Computed values

crystal  case  method  remark  result
step Mo((CH3)3CN)2(N(CH3)2)2* ⟶ Mo(CH3C(CH2)(CH3)N)((CH3)3CN)(N(CH3)2)2* + H* over Mo(321) bearing 5.4 × 10¹⁴ CH3 cm⁻²  1.67 nm² cell  RPBE//rev-vdW-DF2  the layer rearranges into a higher form than its reference, and a lower one may exist; the search may have missed a lower arrangement of the layer  energy of the transition state relative to the gas-phase reactant 4.37 eV; energy of the transition state less that on the clean surface, both relative to the gas 4.53 eV
fragmentation of adsorbed Si2Cl6 into adsorbed SiCl2SiCl3 and one chlorine adatom on the Si-terminated (111) face of C54 TiSi2 precovered with bromine at an areal density of 8.8 atoms/nm²  1.36 nm² cell  RPBE//rev-vdW-DF2  the layer has a lower arrangement that the search missed; the barrier may be too high, as the path starts above the reactants' lowest state; the surface itself rearranges; counts from the reactant's rearranged layer; the top may be too high, as its layer is in a higher form than the reactant's; the search may have missed a lower arrangement of the layer; may include a further rebuilding of the surface; the layer is metastable; the barrier may be too low, as DFT didn't follow the whole path  energy of the transition state relative to the gas-phase reactant 4.17 eV
the reaction chd* → cyclo[CH2CHCHCHCHCH]* + H* on Rh(111) precovered with 9.9 F per nm²  1.01 nm² cell, chd: 1,3-cyclohexadiene  rev-vdW-DF2  this method missed its lab check on clean surfaces' barriers; any barrier to entering the layer is left out  energy of the transition state relative to the gas-phase reactant -2.53 eV
reaction Ir(EtCp)(chd)* → Ir(cyclo[CH2CHCHCHCHCH])(EtCp)* + H* on Ir(111) precovered with 5.0 O per nm²  1.61 nm² cell, chd: 1,3-cyclohexadiene  r2SCAN+rVV10//rev-vdW-DF2  the same calculation in rev-vdW-DF2 missed its lab check on clean surfaces' barriers; any barrier to entering the layer is left out  energy of the transition state relative to the gas-phase reactant -1.18 eV
the reaction Co(CO)3(NO)* → Co(CO)3* + NO* on Si-terminated CoSi2(111) precovered with 5.4 CH3 per nm²  1.12 nm² cell  r2SCAN+rVV10//rev-vdW-DF2  the same calculation in rev-vdW-DF2 missed its lab check on clean surfaces' barriers; the surface itself rearranges; any barrier to entering the layer is left out  energy of the transition state relative to the gas-phase reactant -0.82 eV
HCHO* → CH2* + O* on Ru(0001) at a p-cymene precoverage of 0.6 nm⁻²  1.59 nm² cell, cymene: p-cymene  optB88-vdW//rev-vdW-DF2  the same calculation in rev-vdW-DF2 missed its lab check on clean surfaces' barriers; any barrier to entering the layer is left out  energy of the transition state relative to the gas-phase reactant -0.52 eV
HI(ads) → H(ads) + I(ads) on Al/Ir-terminated IrAl(110) with a preadsorbed I coverage of 4.9 nm⁻²  1.02 nm² cell  optB88-vdW//rev-vdW-DF2  the same calculation in rev-vdW-DF2 missed its lab check on clean surfaces' barriers; any barrier to entering the layer is left out  energy of the transition state relative to the gas-phase reactant -0.42 eV
reaction Mo(C6H6)2* → Mo(cyclo[CCHCHCHCHCH])(C6H6)* + H* on Si-terminated tetragonal MoSi2(112) precovered with 4.8 I per nm²  1.65 nm² cell  rev-vdW-DF2  this method missed its lab check on clean surfaces' barriers; the surface itself rearranges; the layer rearranges into a higher form than its reference, and a lower one may exist; any barrier to entering the layer is left out; only an estimate, as no saddle converged  energy of the transition state relative to the gas-phase reactant 0.11 eV
reaction Si2Cl6* → 2 SiCl3* on Ni/Si-terminated NiSi(111) precovered with 7.8 Ni per nm²  1.16 nm² cell  RPBE//rev-vdW-DF2  the path may rise further; only an estimate, as no saddle converged  energy of the transition state relative to the gas-phase reactant 0.56 eV
reaction SiH4* → SiH3* + H* on Si-terminated PtSi(011) (axes b < a < c) precovered with 5.7 F per nm²  1.58 nm² cell  r2SCAN+rVV10//rev-vdW-DF2  the same calculation in rev-vdW-DF2 missed its lab check on clean surfaces' barriers; the layer has a lower arrangement that the search missed; the surface itself rearranges; counts from the reactant's rearranged layer; any barrier to entering the layer is left out  energy of the transition state relative to the gas-phase reactant 0.22 eV
reaction MoF6* → MoF5* + F* on Si-terminated Mo3Si(110) precovered with 14.8 F per nm²  1.35 nm² cell  rev-vdW-DF2  this method missed its lab check on clean surfaces' barriers; the layer has a lower arrangement that the search missed; the saddle has no imaginary mode on a rigid slab; the surface itself rearranges; the layer rearranges into a higher form than its reference, and a lower one may exist; may include a further rebuilding of the surface; any barrier to entering the layer is left out  energy of the transition state relative to the gas-phase reactant -0.02 eV
reaction Ni(CH2CHCH2)(Cp)* → Ni(CH2CHCH)(Cp)* + H* on Al/Ni-terminated NiAl(110) precovered with 3.0 (Cp) per nm²  1.64 nm² cell  RPBE//rev-vdW-DF2  the barrier may be too high, as the path starts above the reactants' lowest state  energy of the transition state relative to the gas-phase reactant 2.86 eV
Si3H8* → SiH3SiH2SiH2* + H* over RuSi(110) in the CsCl structure type, Ru/Si-terminated, carrying 2.1 TMM/nm²  0.97 nm² cell, tmm: trimethylenemethane  rev-vdW-DF2  this method missed its lab check on clean surfaces' barriers  energy of the transition state relative to the gas-phase reactant -2.44 eV; energy of the transition state less that on the clean surface, both relative to the gas 0.68 eV
dissociation of adsorbed SiCl2I2 to adsorbed SiClI2 and Cl on Sc/Si-terminated ScSi(010) (unit cell with c < a < b)  -  rev-vdW-DF2  this method missed its lab check; a lower path, on which other bonds change too, may exist; it probably has a faster way to split; only an estimate, as no saddle converged; a reactant or product has no intact minimum  energy of the transition state relative to the gas-phase reactant -0.71 eV
reaction SiH2I2* → SiHI2* + H* on Si-terminated IrSi(011) (axes b < a < c) precovered with 2.5 CH2CHCH2 per nm²  1.57 nm² cell  RPBE//rev-vdW-DF2  -  energy of the transition state relative to the gas-phase reactant 1.12 eV
reaction SiH3CH3* → CH3* + SiH3* on Si-terminated MnP-type RhSi(011) (axes b < a < c) precovered with 8.8 CH3 per nm²  1.58 nm² cell  optB88-vdW//rev-vdW-DF2  the same calculation in rev-vdW-DF2 missed its lab check on clean surfaces' barriers; the layer has a lower arrangement that the search missed; counts from the reactant's rearranged layer; the top may be too high, as its layer is in a higher form than the reactant's; the search may have missed a lower arrangement of the layer; only an estimate, as no saddle converged  energy of the transition state relative to the gas-phase reactant 3.15 eV